Relaxed structures from a DFT study of SiF3 adsorbed on Si-terminated HfSi(210) (axes b < c < a)

They can include metastable forms and reference structures, such as a clean host or a free molecule. Learned potentials proposed many of the starting structures, and made any amorphous part.

A slab (F3Hf24Si25), relaxed in rev-vdW-DF2 with the first 20 atoms held:
52
Lattice="11.48 0 0 -4.7718 9.3161 0 0 0 22.5" pbc="T T F"
Si 0.788 1.233 6
Si 4.815 4.577 6
Si -1.598 5.891 6
Si 2.429 9.235 6
Hf 9.566 1.217 6.156
Hf 3.223 2.393 6.156
Hf 7.18 5.875 6.156
Hf 0.837 7.051 6.156
Hf 6.514 2.595 6.669
Hf 0.172 3.771 6.669
Hf 4.129 7.253 6.669
Hf -2.214 8.428 6.669
Si 4.923 0.411 6.825
Si 8.95 3.754 6.825
Si 2.537 5.069 6.825
Si 6.564 8.412 6.825
Si 2.329 3.303 8.543
Si 7.395 4.618 8.543
Si -0.057 7.961 8.543
Si 5.009 9.276 8.543
Hf 4.693 4.632 8.734
Hf 0.738 1.117 8.753
Hf -1.651 5.77 8.759
Hf 2.304 9.266 8.771
Hf 4.027 1.332 9.211
Hf 9.187 2.475 9.238
Hf 1.65 6.005 9.25
Hf 6.792 7.147 9.244
Si 0.072 3.769 9.348
Si -2.316 8.42 9.346
Si 6.47 2.512 9.38
Si 4.078 7.182 9.422
Si 4.899 3.298 11.139
Hf 2.216 3.357 11.169
Hf 7.373 4.541 11.19
Hf -0.143 8.031 11.182
Hf 4.981 9.221 11.196
Si -0.146 2.094 11.337
Si -2.525 6.761 11.36
Si 2.572 8.01 11.393
Hf 1.582 0.105 11.612
Hf -0.792 4.765 11.63
Hf 6.71 1.314 11.786
Hf 4.389 5.844 11.814
Si 3.945 1.231 12.02
Si 9.076 2.561 12.038
Si 6.665 7.266 12.016
Si 1.597 5.88 12.072
Si 6.514 4.14 13.634
F 6.244 2.478 13.924
F 4.92 4.804 13.852
F 7.104 4.546 15.075

A slab (F3Hf24Si25), relaxed in rev-vdW-DF2 with the first 20 atoms held:
52
Lattice="11.48 0 0 -4.7718 9.3161 0 0 0 22.5" pbc="T T F"
Si 0.788 1.233 6
Si 4.815 4.577 6
Si -1.598 5.891 6
Si 2.429 9.235 6
Hf 9.566 1.217 6.156
Hf 3.223 2.393 6.156
Hf 7.18 5.875 6.156
Hf 0.837 7.051 6.156
Hf 6.514 2.595 6.669
Hf 0.172 3.771 6.669
Hf 4.129 7.253 6.669
Hf -2.214 8.428 6.669
Si 4.923 0.411 6.825
Si 8.95 3.754 6.825
Si 2.537 5.069 6.825
Si 6.564 8.412 6.825
Si 2.329 3.303 8.543
Si 7.395 4.618 8.543
Si -0.057 7.961 8.543
Si 5.009 9.276 8.543
Hf 2.303 9.285 8.737
Hf 0.734 1.109 8.762
Hf 4.688 4.612 8.767
Hf -1.648 5.775 8.754
Hf 4.033 1.341 9.245
Hf 9.176 2.486 9.24
Hf 1.641 5.993 9.22
Hf 6.8 7.136 9.242
Si 0.072 3.763 9.347
Si 6.458 2.524 9.408
Si 4.077 7.184 9.363
Si -2.313 8.423 9.354
Hf 2.242 3.358 11.181
Hf 7.36 4.561 11.186
Hf -0.162 8.005 11.174
Si 2.528 7.954 11.203
Hf 4.969 9.19 11.222
Si -2.54 6.747 11.345
Si -0.143 2.097 11.365
Si 4.955 3.325 11.374
Hf 1.583 0.096 11.636
Hf -0.787 4.77 11.617
Hf 4.352 5.92 11.675
Hf 6.768 1.21 11.81
Si 9.058 2.635 11.991
Si 1.6 5.88 12.048
Si 3.973 1.206 12.061
Si 6.663 7.213 12.057
Si 4.087 9.119 13.744
F 7.247 0.546 13.86
F 3.689 7.679 14.402
F 9.524 0.578 14.989

A slab (F3Hf24Si25), relaxed in rev-vdW-DF2 with the first 20 atoms held:
52
Lattice="11.48 0 0 -4.7718 9.3161 0 0 0 22.5" pbc="T T F"
Si 0.788 1.233 6
Si 4.815 4.577 6
Si -1.598 5.891 6
Si 2.429 9.235 6
Hf 9.566 1.217 6.156
Hf 3.223 2.393 6.156
Hf 7.18 5.875 6.156
Hf 0.837 7.051 6.156
Hf 6.514 2.595 6.669
Hf 0.172 3.771 6.669
Hf 4.129 7.253 6.669
Hf -2.214 8.428 6.669
Si 4.923 0.411 6.825
Si 8.95 3.754 6.825
Si 2.537 5.069 6.825
Si 6.564 8.412 6.825
Si 2.329 3.303 8.543
Si 7.395 4.618 8.543
Si -0.057 7.961 8.543
Si 5.009 9.276 8.543
Hf 4.689 4.627 8.737
Hf 0.738 1.117 8.754
Hf -1.652 5.767 8.762
Hf 2.302 9.27 8.767
Hf 4.027 1.335 9.22
Hf 9.186 2.478 9.242
Hf 1.647 5.999 9.245
Hf 6.79 7.144 9.24
Si -2.314 8.421 9.347
Si 6.462 2.526 9.363
Si 0.072 3.765 9.354
Si 4.072 7.182 9.408
Hf 2.224 3.347 11.173
Si 4.914 3.296 11.203
Hf 7.354 4.532 11.223
Hf -0.145 8.015 11.181
Hf 4.973 9.218 11.186
Si -0.155 2.088 11.345
Si -2.529 6.755 11.365
Si 2.569 7.983 11.374
Hf 1.598 0.112 11.617
Hf -0.803 4.754 11.636
Hf 6.737 1.262 11.675
Hf 4.381 5.868 11.809
Si 3.986 1.221 12.048
Si 6.671 7.293 11.991
Si 9.048 2.555 12.056
Si 1.587 5.863 12.06
Si 6.47 4.465 13.746
F 4.856 5.205 13.858
F 6.075 3.028 14.411
F 7.131 5.25 14.988

A slab (F3Hf24Si25), relaxed in rev-vdW-DF2 with the first 20 atoms held:
52
Lattice="11.48 0 0 -4.7718 9.3161 0 0 0 22.5" pbc="T T F"
Si 0.788 1.233 6
Si 4.815 4.577 6
Si -1.598 5.891 6
Si 2.429 9.235 6
Hf 9.566 1.217 6.156
Hf 3.223 2.393 6.156
Hf 7.18 5.875 6.156
Hf 0.837 7.051 6.156
Hf 6.514 2.595 6.669
Hf 0.172 3.771 6.669
Hf 4.129 7.253 6.669
Hf -2.214 8.428 6.669
Si 4.923 0.411 6.825
Si 8.95 3.754 6.825
Si 2.537 5.069 6.825
Si 6.564 8.412 6.825
Si 2.329 3.303 8.543
Si 7.395 4.618 8.543
Si -0.057 7.961 8.543
Si 5.009 9.276 8.543
Hf 4.687 4.612 8.749
Hf 2.299 9.279 8.742
Hf 0.738 1.112 8.758
Hf -1.651 5.767 8.761
Hf 4.028 1.349 9.211
Hf 9.171 2.482 9.25
Hf 1.643 5.997 9.225
Hf 6.795 7.144 9.253
Si 4.071 7.181 9.349
Si 6.457 2.521 9.397
Si 0.072 3.761 9.35
Si -2.31 8.423 9.357
Hf 2.241 3.341 11.165
Hf 7.379 4.536 11.194
Hf 5 9.189 11.186
Si -0.149 2.084 11.341
Hf -0.141 8.011 11.252
Si 2.592 7.959 11.26
Si 4.964 3.323 11.353
Si -2.534 6.739 11.375
Hf 1.572 0.085 11.636
Hf -0.785 4.753 11.634
Hf 4.356 5.895 11.625
Hf 6.739 1.218 11.778
Si 3.92 1.251 11.962
Si 1.638 5.827 12.012
Si 9.051 2.551 12.06
Si 6.652 7.192 12.065
Si 0.566 8.541 13.819
F 6.449 0.619 13.86
F 1.516 7.585 14.716
F -0.492 9.084 14.914
